Calculated properties

monoclinic dicopper sulfate (C2/c), at 300 K
functional: DFT (r2SCAN)
phonon thermal conductivity of the isotopically pure crystal: 1.4 W/m·K
phononic thermal diffusivity: 0.60 mm²/s
heat-capacity-weighted anharmonic phonon linewidth as a percentage of frequency: 4.1